Compound, Space group, Functional, Formation enthalpy [eV atom⁻¹]
ordered Sn0.5Si0.5O2, #65, DFT (r2SCAN), -2.3